pristine W(110), Cl atom (in BCl; bonded to B) of reacted BCl3 (split into BCl (on W) and 2 × Cl (on W)), adsorption density 0.88 nm⁻² / r2SCAN+rVV10 (remark: other products may be lower) / d_Cl-B 1.78 Å / height relative to the topmost heavy atom of the surface before adsorption 3.2 Å
pristine Ru(0001), Cl atom (bonded to B, and to Ru of the surface; one of 3 alike) of intact adsorbed BCl3, adsorption density 0.99 nm⁻² / r2SCAN+rVV10 (remark: at best metastable, as a reacted form is lower) / d_Cl-B 1.91 Å / adsorbate–substrate bond distance d(Cl–Ru) 2.44 Å / height relative to the topmost heavy atom of the surface before adsorption 2.5 Å
non-crystalline HfO2 carrying 6.7 OH per nm² of surface, Cl atom (bonded to B; accepting an H bond from O; one of 2 alike) of intact adsorbed BCl3, adsorption density 0.84 nm⁻² / r2SCAN+rVV10 (remark: one small patch, and a learned potential made the glass; a bond of the surface opens) / d_Cl-B 1.85 Å / acceptor···H separation in the H bond accepted from O–H 2.35 Å / height relative to the topmost heavy atom of the surface before adsorption 1.0 Å
(101)-oriented α-cristobalite SiO2 with a single-silanol surface concentration of 4.9 × 10¹⁴ cm⁻², Cl atom (in BClHO; bonded to B) of the adsorbed product of the step O-BCl2* + H2O → O-BCl(OH)* + HCl (earlier: BCl3 binds at O-H and loses Cl as HCl), adsorption density 0.61 nm⁻² / r2SCAN+rVV10 (remark: the product may have lower forms) / d_Cl-B 1.78 Å / height relative to the topmost heavy atom of the surface before adsorption 1.5 Å